First-principles data

When a Si dangling bond (backed by two Si and one O) (charge -1; at the Si/SiO2 interface at the channel's upper face; nearest its centre are Si at 0.0 Å, O at 1.7 Å and Si at 2.4 Å) in a stack of Si(001)/nitrided SiO2/HfO2 stack is calculated with PBEsol on HSE06 geometries (remark: atoms' shifts narrowly missed their lab check; one small model of the interface), the change in O 1s binding energy on introducing the defect (initial-state model, single atom, lower in value of 2 kinds of site 4.2 Å from the defect centre) is -0.23 eV and the defect-induced initial-state O 1s binding-energy shift for one atom 4.2 Å from the defect center (higher-valued of 2 site types at that distance) is -0.16 eV.